Simulation summary

Calculations on the Cu3Au-type CdPt3(111) surface (6.9 Å thin film) with SevenNet-l3i5 (machine-learned potential) yield a specific surface energy of 1.3 J m-2.